## 2H-WSe2 (P63/mmc) with Ge on 2.08% of the Se sites (6.7×10²⁰ cm⁻³), bulk layered crystal, periodic array of neutral dopants, at the undoped r2SCAN+rVV10 lattice, site symmetry 3m
r2SCAN+rVV10 results
remark: not checked against measurements
average bond length around Ge: 2.468 Å
magnitude of the Ge off-centring from the lattice site: 0.24 Å
average distance from the original host atom to its nearest neighbors before substitution: 2.533 Å

## InAlP2 (P-4m2) with 3.12% Ge substitution for P (6.8×10²⁰ cm⁻³), ordered alloy, periodic array of neutral dopants, at the undoped r2SCAN lattice, site symmetry mm2
DFT-r2SCAN results
remark: not checked against measurements
average bond length around Ge: 2.540 Å
shortest bond length around Ge: 2.439 Å
maximum nearest-neighbor (NN) distance d_max of Ge: 2.640 Å
magnitude of the Ge off-centring from the lattice site: 0.12 Å
net magnetisation per impurity atom: 0.99 μB
average distance from the original host atom to its nearest neighbors before substitution: 2.463 Å